Simulation summary

Q: What does DFT-r2SCAN give for a Zn atom (bonded to 4 O; 3.00 Å from the defect) at an O vacancy (charge +2; the missing O was bonded to 3 In and 1 Ga; nearest metals In at 1.7 Å, Ga at 2.5 Å, In at 2.5 Å, In at 2.6 Å and Zn at 3.0 Å) in low-density a-InGaZnO$_4$ (ρ = 5.53 g/cm³) (remark: not checked against measurements; a learned potential made the glass; includes a lasting rearrangement of the glass; without the cell's charged background, about 0.2 eV higher per unit of positive charge; with the core hole its sign may differ)?
A: The initial-state Zn 1s binding-energy shift (relative to its element's mean in the defect-free film) is 0.01 eV and the initial-state Zn 1s binding-energy shift (relative to the same atom without the defect) is 0.06 eV.